Simulation summary

A substitutional Si impurity at the In site (Si(In)) in c-In2O3 (charge +1, S6 symmetry, local vibrational mode: the 2nd highest of 3 found about its light atoms, in a phonon gap) was studied in r²SCAN (remark: further local modes may be missing; may lie within the host's longitudinal optical band), where its fraction of the mode's kinetic energy on an O atom 1.86 Å from the defect's Si (2nd largest fraction among 6 such atoms) equals 0.04, its fractional contribution to the mode's kinetic energy from the 3rd largest contributor of 6 oxygen atoms 1.86 Å from the defect's silicon equals 0.04, its fraction of the mode's kinetic energy on one O atom 1.86 Å from the defect Si (4th largest among 6 such O atoms) equals 0.04, its fraction of the mode's kinetic energy on one O atom 1.86 Å from the defect Si (5th largest among 6 such O atoms) equals 0.03 and its fraction of the mode's kinetic energy on one O atom 1.86 Å from the defect Si (6th largest among 6 such O atoms) equals 0.02. Within r2SCAN+rVV10, BH3 on θ = 0.25 ML O (hcp hollows, 2×2) on Ru(0001) (molecular adsorption, coverage 0.99 nm⁻²) (remark: at best metastable, as a reacted form is lower in r2SCAN+rVV10) is found to have an E_def,surf of 0.29 eV, an adsorbate deformation energy of 1.98 eV, an interaction energy between the deformed adsorbate and the deformed surface of -4.67 eV, a nonlocal dispersion contribution to the adsorption energy of -0.24 eV, a ΔZPE of adsorption of 0.06 eV and a harmonic wavenumber of the highest-frequency adsorbate mode of 2553 cm-1. The reaction Ga(CH3)3(g) → Ga(CH3)2* + CH3* (dissociative adsorption) at two top atoms that surface each other across a trough (bare Si and bare Si) on otherwise H-covered Si(110) (1.25 nm² cell) was studied in HSE06-D3(BJ)//r2SCAN+rVV10 (remark: not checked against measurements), where its adsorption energy before reaction (negative if bound) equals -0.55 eV and its ΔE_rxn from the separated reactants to the product equals -3.01 eV. Within HSE06 on r2SCAN geometries, an O atom (bonded to 2 Ga and 2 Zn; to 2 Ga and 1 Zn without the defect; 3.46 Å from the defect) at interstitial H (charge -1; as H on metal; nearest metals Ga at 1.6 Å, Ga at 2.4 Å, Zn at 2.4 Å, Ga at 2.8 Å and Zn at 2.9 Å) in a-In–Ga–Zn–O with cation ratio In:Ga:Zn = 1:3:2 (remark: such values missed their lab check; a learned potential made the glass; usually not the lowest form at this charge; includes a lasting rearrangement of the glass) is found to have a ¹⁷O quadrupolar coupling constant C_Q of -3.59 MHz.